Formula & Symmetry & System & Theory & Result \\
\hline
ordered Mg0.5Hg0.5S & #115 & (001)-plane biaxial strain: -2% & PBEsol & lowest optical phonon frequency at Γ (imaginary shown as negative) 47.43 cm-1; κl,avg (300 K) 2.479 W m⁻¹ K⁻¹; lattice thermal conductivity perpendicular to the c axis at 300 K 3.029 W m⁻¹ K⁻¹; c-axis lattice thermal conductivity at 300 K 1.380 W m⁻¹ K⁻¹; isotropic average of the lattice thermal conductivity tensor at 300 K in the absence of isotopic disorder 2.502 W m⁻¹ K⁻¹ \\
Nb2ZrTiN4 & P4mm & - & PBEsol & lowest optical phonon frequency at Γ (imaginary shown as negative) 98.54 cm-1 \\